Crystal  System  Functional  Remark  Energy relative to F on the surface [eV]
subsurface F_i in Pt(111)  weakest-bound F at 4.2 atoms/nm² (2/cell), most stable subsurface site at depth ≤ 2.15 Å, others still adsorbed  RPBE on rescaled rev-vdW-DF2 geometries  the same calculation in rev-vdW-DF2 missed its lab check on pure metals; metastable, as a structure with a displaced host atom lies lower  2.64
subsurface interstitial F under the N-terminated ε-TaN(10-11) surface  the most weakly bound atom of an adsorbed layer of 4.8 F atoms/nm² (4 per cell), with the others left on the surface, most stable site 2.15 to 4.3 Å deep  rev-vdW-DF2  this method missed its lab check on pure metals  3.29
interstitial fluorine just below the Si/Ti-terminated (0001) surface of Ti5Si3  F adlayer at 4.2 at./nm² (2 at./cell), most weakly held atom buried at its energetically preferred site 2.15–4.3 Å down, rest of the layer still on the surface  rev-vdW-DF2  this method missed its lab check on pure metals  0.05
subsurface F_i in Mo(110)  F adlayer at 10.7 at./nm² (6 at./cell), most weakly held atom buried at its energetically preferred site 2.15–4.3 Å down, rest of the layer still on the surface  rev-vdW-DF2  this method missed its lab check on pure metals  4.63
subsurface interstitial F under the Rh(100) surface  the most weakly bound atom of an adsorbed layer of 10.4 F atoms/nm² (6 per cell), with the others left on the surface, most stable site up to 2.15 Å deep  RPBE on rescaled rev-vdW-DF2 geometries  the same calculation in rev-vdW-DF2 missed its lab check on pure metals; metastable, as a structure with another adatom moved lies lower  2.53
interstitial fluorine just below the silicon-terminated (112) surface of tetragonal MoSi2  F adlayer at 9.7 at./nm² (8 at./cell), most weakly held atom buried at its energetically preferred site 2.15–4.3 Å down, rest of the layer still on the surface  rev-vdW-DF2  this method missed its lab check on pure metals; a whole plane shifted sideways, so it may depend on the slab's size  5.78
fluorine interstitial in the subsurface region of Mo3Si(110) (Si-terminated)  F adlayer at 10.3 at./nm² (7 at./cell), most weakly held atom buried at its energetically preferred site 2.15–4.3 Å down, rest of the layer still on the surface  r²SCAN+rVV10 on rescaled rev-vdW-DF2 geometries  the same calculation in rev-vdW-DF2 missed its lab check on pure metals; reference state: metastable, as a structure with another adatom moved lies lower  4.77
interstitial fluorine just below the Ni/Si-terminated (010) surface of NiSi  axes b < a < c, weakest-bound atom of a 10.4 F atoms/nm² adlayer (6 per cell), rest left on the surface, most stable site 2.15–4.3 Å below the surface  rev-vdW-DF2  this method missed its lab check on pure metals; a whole plane shifted sideways, so it may depend on the slab's size; metastable, as a structure with a displaced host atom lies lower; reference state: metastable, as a structure with a displaced host atom lies lower  3.58
fluorine interstitial in the subsurface region of ZrSi2(021) (Si-terminated)  axes c < a < b, the most weakly bound atom of an adsorbed layer of 4.9 F atoms/nm² (3 per cell), with the others left on the surface, most stable site up to 2.58 Å deep  BEEF-vdW on rescaled rev-vdW-DF2 geometries  the same calculation in rev-vdW-DF2 missed its lab check on pure metals; metastable, as a structure with another adatom moved lies lower  2.91